Computed values

r2SCAN + spin-orbit coupling predicts that hole-type charge carriers in tetragonal CaCu2F8 [#97] (remark: The undoped crystal's own electrons and holes change the coefficient by 10 μV/K or more up to 10¹⁸ per cm³ at 900 K, and the second set's often at heavier doping and lower temperature too. Those values hang on the gap, and on giving electrons and holes the same relaxation time. r2SCAN usually makes a gap too narrow. HSE06 gives these bands a gap of 3.84 eV; The holes are so heavy that they may hop rather than move in bands, which the calculation assumes) has a Seebeck coefficient at 900 K (doping 1e+18 per cm³) of 862 μV/K, a Seebeck coefficient at 900 K (doping 1e+19 per cm³) of 686 μV/K, a Seebeck coefficient at 900 K (doping 1e+20 per cm³) of 488 μV/K and a Seebeck coefficient at 900 K (doping 1e+21 per cm³) of 288 μV/K.

r2SCAN + spin-orbit coupling predicts that holes in Ba3SrNb2O9 [P-3m1] has a Seebeck coefficient at 900 K (doping 1e+18 per cm³) of 866 μV/K, a Seebeck coefficient at 900 K (doping 1e+19 per cm³) of 667 μV/K, a Seebeck coefficient at 900 K (doping 1e+20 per cm³) of 469 μV/K and a Seebeck coefficient at 900 K (doping 1e+21 per cm³) of 271 μV/K.

r2SCAN + spin-orbit coupling gives n-type carriers in orthorhombic C2ErW [#62] (remark: The undoped crystal's own electrons and holes change the coefficient by 10 μV/K or more up to 10²¹ per cm³ at 300 K, up to 10²¹ at 600 K and up to 10²¹ at 900 K, and the second set's often at heavier doping and lower temperature too. Those values hang on the overlap, and on giving electrons and holes the same relaxation time. r2SCAN can close a real gap) a Seebeck coefficient at 900 K (doping 1e+18 per cm³) of -5 μV/K, a Seebeck coefficient at 900 K (doping 1e+19 per cm³) of -5 μV/K, a Seebeck coefficient at 900 K (doping 1e+20 per cm³) of -5 μV/K and a Seebeck coefficient at 900 K (doping 1e+21 per cm³) of -4 μV/K.

HSE06 + spin-orbit coupling predicts that n-type carriers in trigonal KNaO4S [#164] has a Seebeck coefficient at 900 K (doping 1e+18 per cm³) of -556 μV/K, a Seebeck coefficient at 900 K (doping 1e+19 per cm³) of -360 μV/K and a Seebeck coefficient at 900 K (doping 1e+20 per cm³) of -174 μV/K.